{"formula": "LiAgCl2", "sg": "P4/mmm, no. 123", "xc": "DFT (PBE)", "remark": "doubtful: it includes the strain energy of another functional's geometry", "energy relative to the composition-weighted average of LiCl and AgCl in their Fm-3m forms [meV atom⁻¹]": 30.73}
{"formula": "LiAg3Cl4", "sg": "Pm-3m, no. 221", "xc": "MACE-MPA-0+D3(BJ) (machine-learned potential)", "energy relative to the composition-weighted average of LiCl and AgCl in their Fm-3m forms [meV atom⁻¹]": 26.22}